Ru₂VB (Cmcm) | r2SCAN | computed band gap 0.00 eV
Co₉Si (Imma) | r2SCAN | ρ 8.46 g/cm^3 | E_compound − E_competing phases 68 meV per atom | energy of cohesion 4.75 eV/atom | electronic DOS g(E_F) 0.83 per eV per atom
MoCu₂O₃ (P2₁/m) | r2SCAN | cell volume per atom 12.9 Å3/atom
BeCo₂Ti (P4/mmm) | r2SCAN | cell volume per atom 11.0 Å3/atom
Al₂RhFe (I4/mmm), (100) face | r2SCAN | E_vac − E_F 4.83 eV
CuFe₂Zr (R3m) | r2SCAN | ρ 7.81 g/cm^3 | E_compound − E_competing phases 32 meV per atom | energy of cohesion 4.87 eV/atom | electronic DOS g(E_F) 0.58 per eV per atom
NiFe₂ (I4/mmm) | r2SCAN | ρ 8.24 g/cm^3 | E_compound − E_competing phases 26 meV per atom | energy of cohesion 4.71 eV/atom | electronic DOS g(E_F) 0.66 per eV per atom
ZrVZn (P4mm) | r2SCAN | ρ 6.86 g/cm^3 | E_compound − E_competing phases 31 meV per atom | energy of cohesion 4.13 eV/atom | electronic DOS g(E_F) 0.84 per eV per atom
ReTi₂Al₃La₃Sr₃O₁₈ (P1) | HSE06 | cell volume per atom 11.4 Å3/atom
La₇B (P2₁/c) | r2SCAN | cell volume per atom 33.7 Å3/atom
Ni₆NdCa (R3m) | r2SCAN (remark: 4f levels left out) | computed band gap 0.00 eV
Cr₃CaRbCs₃Br₆Cl₆ (R3̄) | r²SCAN+rVV10 | ΔH_f -1.86 eV/atom